At the PBEsol on HSE06 geometries level, an O vacancy with added F (charge +1; 0.9 Å into the amorphous SiO2 from the interface at the Si face (0001) of 4H-SiC; nearest its centre are F at 0.0 Å, Si at 1.7 Å and Si at 1.8 Å) in a stack of SiO₂/4H-SiC (polar faces) (remark: atoms' shifts narrowly missed their lab check; one small model of the interface) shows an initial-state shift in the 1s binding energy of one carbon atom caused by the defect centered 2.9 Å away of 0.72 eV, an initial-state shift in the 1s binding energy of one carbon atom caused by the defect centered 3.0 Å away of 0.72 eV, an initial-state shift in the 1s binding energy of one oxygen atom caused by the defect centered 3.1 Å away of 0.47 eV, an initial-state shift in the 1s binding energy of one oxygen atom caused by the defect centered 3.2 Å away of 0.45 eV, a defect-induced O 1s XPS binding energy shift in the initial-state approximation, averaged over 2 atoms located 3.3 Å from the center of the defect of 0.46 eV and an initial-state shift in the 2p binding energy of one silicon atom caused by the defect centered 3.4 Å away of 0.45 eV.